DFT results

Crystal	Space group	Theory	Result
LaZnGa6	P4/mmm	r²SCAN	unscreened plasma frequency 5.96 eV; RMS Fermi velocity 9.90 ×10⁵ m/s; electrical resistivity times electron MFP 14.7 ×10⁻¹⁶ Ω m²; ωp,min 3.18 eV; max. plasma freq. 6.95 eV; product of bulk resistivity and mean free path (ρ0λ) along the optimal axis 11.1 ×10⁻¹⁶ Ω m²
GdY2Rh2PdTl3	Amm2, No. 38	r²SCAN	density of states at the Fermi level with spin-orbit coupling 0.57 per eV per atom
ZrCuZn	P-6m2, No. 187	r²SCAN	reflectance at 450 nm 55 %; reflectance at 550 nm 66 %; reflectance at 633 nm 67 %; reflectance at 650 nm 67 %
Ni9Ge2As	P4/mmm, No. 123	r²SCAN	absorption cross section per unit volume of a small sphere in water from 400 to 700 nm 17 μm²/μm³; absorption cross section per unit volume of a small sphere in water from 700 to 1350 nm 2.1 μm²/μm³